Simulation summary

crystal  system  method  C-H distance (bond that the reaction breaks) [Å]  C-H Mayer bond order (bond that the reaction breaks)  O-H distance (bond that the reaction forms) [Å]  O-H Mayer bond order (bond that the reaction forms)
pre-abstraction complex for Nb(CH3)3Cl2 + OH → Nb(CH2)(CH3)2Cl2 + H2O (gas phase)  doublet  ωB97X-D3(BJ)  1.10  0.92  2.51  0.00